First-principles data

AcPd2As2 (I4/mmm); r2SCAN; average volume per atom 20.5 Å³/atom